First-principles data

1. Na3Ba2CaSb2Bi (Amm2, no. 38): SCAN (remark: doubtful: it includes the strain energy of another functional's geometry) energy of mixing from Na3Ba3Sb2Bi and Na3Ca3Sb2Bi in the P-62m structure 4.382 meV/atom